DFT results

Q: What does a collision-limit estimate on ωB97M-V//PBE0-D3(BJ) give for the gas-phase reaction [Hf(NHMe)4]2 → 2 Hf(NHMe)4 (remark: not checked against measurements)?
A: The upper bound on log10(k∞/s⁻¹) at 200 °C is 3.3, the upper bound on log10(k∞/s⁻¹) at 300 °C is 6.5 and the upper bound on log10(k∞/s⁻¹) at 400 °C is 8.7.

Q: What does scalar-relativistic Hartree-Fock give for a single gas-phase pair of neutral Sc and Co atoms (lowest state found, referenced to the free atoms) (remark: not checked against measurements)?
A: The interatomic potential energy U(r) at r = 0.2 Å is 10576.3 eV, the interatomic potential energy U(r) at r = 0.25 Å is 6497.3 eV, the interatomic potential energy U(r) at r = 0.3 Å is 4160.1 eV, the interatomic potential energy U(r) at r = 0.35 Å is 2792.6 eV, the interatomic potential energy U(r) at r = 0.4 Å is 1963.5 eV and the interatomic potential energy U(r) at r = 0.45 Å is 1434.3 eV.

Q: What does transition-state theory on RPBE with r²SCAN+rVV10's prefactor give for a B monomer on Cu(111) (remark: the same calculation in r2SCAN+rVV10 missed its lab check on barriers; only a scale, as the barrier is under 3 kT)?
A: The hop frequency per pathway in the easiest direction at 100 °C is 5.5e+11 s⁻¹, the hop frequency per pathway in the easiest direction at 250 °C is 1.2e+12 s⁻¹ and the hop frequency per pathway in the easiest direction at 400 °C is 1.8e+12 s⁻¹.

Q: What does ωB97X-D3(BJ) give for gaseous Sr(O2CH)2⁻ (doublet, anion of: bis(formato)strontium)?
A: The Hirshfeld charge of the strontium atom is 0.14 e, the Hirshfeld charge on each formato ligand is -0.57 e, the Hirshfeld ρs(Sr) is 0.95 and the Hirshfeld spin population on each formato ligand is 0.03.

Q: What does HSE06-D3(BJ)//r²SCAN+rVV10 give for the reaction In(NMe2)2* + F* → In vacancy + InF(NMe2)2(g) at a top In atom (originally bonded to 6 F) on InF3(01-12) slab (simulation cell with a 1.17 nm² cross-section parallel to the surface) (remark: not checked against measurements)?
A: The energy cost of releasing the etch product from the surface into the gas phase is 4.71 eV.

Task: estimate the rev-vdW-DF2 result for SiBrCl(ads) → SiBr(ads) + Cl(ads) on Si-terminated C54-phase TiSi2(111) (remark: this method missed its lab check; the saddle has no imaginary mode on a rigid slab; the surface itself rearranges).
Answer: activation barrier relative to the adsorbed reactant 0.49 eV

Task: estimate the r²SCAN-D4//ωB97X-D3(BJ) result for the gas-phase dissociation OSiMe3 → Si(O)Me2 + CH3 (parent molecule: trimethylsiloxyl radical) (remark: not checked against measurements).
Answer: dissociation energy at 0 K 1.06 eV

Task: estimate the r2SCAN result for a Ga atom (bonded to 4 O; 3.67 Å from the defect) at an O vacancy holding two H (charge 0; as two H on metals; the missing O was bonded to 2 Ga and 2 Zn; nearest metals Ga at 1.8 Å, Zn at 2.1 Å, Ga at 2.7 Å, Zn at 2.7 Å and Zn at 3.6 Å) in InGaZnO4 (amorphous, low density, 5.24 g/cm³) (remark: such values missed their lab check; a learned potential made the glass; includes a lasting rearrangement of the glass).
Answer: NQCC C_Q for Ga-71 -9.3 MHz and asymmetry parameter of the nuclear quadrupole interaction 0.54